DFT results

CsKH2I4 in I422, external pressure of 1 GPa | LDA (remark: without LO-TO splitting) | top optical phonon: 1058 cm-1
In3AsS3 in Cm, uniaxial [001] strain of +4.5%, laterally clamped | HSE06 | mean distance to the nearest neighbour: 2.483 Å | shortest distance from In to its first shell of neighbours: 2.401 Å | longest distance from In to its first shell of neighbours: 2.656 Å
BaCaGe2O6 in Fm-3m | rigid-ion Morse (force field) | shear modulus (Hill average): 107.9 GPa | Young's modulus (Hill average): 274.0 GPa | elastic constant C11: 280.0 GPa | elastic constant C12: 158.1 GPa | elastic constant C44: 158.0 GPa | Poisson's ratio (Hill average): 0.270
CO2 in R-3m, external pressure of 3 GPa | HSE06+D3 | lowest optical phonon at the zone centre (negative if imaginary): 193.4 cm⁻¹
RbZn4P3 in R-3m, at the lattice parameters of KZn4P3 | PBEsol+U | theoretical band gap: 0.42 eV
Ti3Os in Immm | LDA | energy of formation: -0.44 eV/atom
Mo3S4SeTe in Cm, external pressure of 2 GPa | LDA | volume: 18.1 Å³/atom
Nb2OSe3 in P3m1 | rVV10 | volume: 19.9 Å³/atom
Ca4Al3GaO10 in C2/m | PBEsol | bulk modulus: 137 GPa
ZrNbSiC in P-6m2 | HSE06 | theoretical band gap: 0.00 eV
half-Heusler ZrNiGe, +3% equibiaxial strain in (001), other strain components zero | LDA | theoretical smallest direct gap: 0.912 eV
TiPdPtIn in F-43m | BEEF-vdW | density of states within about 0.2 eV of the Fermi level: 0.867 states/eV per atom | mean Fermi velocity: 2.983 10⁵ m/s
Si2Sb2TeSe5 in P1 | optB86b-vdW | energy of formation: -0.29 eV/atom
LaPdGa2Si in I4mm | PBEsol | volume: 19.0 Å³/atom
ZrTi4VN6 in P3m1 | PBEsol | energy of formation: -1.77 eV/atom
Sr3CaO4 in Pm-3m | SG4 | volume: 16.2 Å³/atom
BaNiSn3 in I4mm, +2% biaxial strain parallel to (001) | HSE06 | lowest optical phonon at the zone centre (negative if imaginary): 74.42 cm⁻¹
Cs3Au2I in Immm | PBEsol | shear modulus (Hill average): 4.37 GPa | Young's modulus (Hill average): 11.41 GPa | Poisson's ratio (Hill average): 0.306 | longitudinal speed of sound in a polycrystal: 1.732 km/s | transverse speed of sound in a polycrystal: 0.916 km/s
KSbS2 in C2/c | r²SCAN+rVV10 (remark: doubtful: it includes the strain energy of another functional's geometry) | energy of formation: -0.92 eV/atom
TlHfS2Cl in P21/m, +3% uniaxial strain along [010] | HISS | theoretical smallest direct gap: 2.624 eV
TiSiN2O in Cc | PET-OMAD-S (machine-learned potential) | bulk modulus: 98 GPa
Cs3Ag2I in P4/mmm | HSE06 | lattice constant a: 4.601 Å | lattice constant c: 13.85 Å | density: 4.199 g/cm³ | mean distance to the nearest neighbour: 3.970 Å
Mg2SnGeN4 in Pmn2_1, -1% uniaxial strain parallel to [100] | PBEsol | volume: 12.7 Å³/atom
Zn8S3SeTe4 in P3m1 | PET-OMat-S (machine-learned potential) | elastic constant C44: 17.19 GPa | Poisson's ratio (Hill average): 0.311 | longitudinal speed of sound in a polycrystal: 3.970 km/s | transverse speed of sound in a polycrystal: 2.078 km/s | elastic Debye temperature: 235.8 K